Simulation summary

Compound  Symmetry  Method  Remark  Result
NbTiC2  Pmmn  PET-OMAD-S (machine-learned potential)  without LO-TO splitting  highest Γ-point phonon frequency 649 1/cm
CuHg2GaSe4  I-42m  DFT (LDA)  -  atomic volume 24 Å³ per atom
Sn3Si2Ge2C3  Cm  AM05  -  formation enthalpy 0.5 eV atom⁻¹
MgAg2SiS4  I-4  DFT (LDA)  -  formation enthalpy -0.7 eV atom⁻¹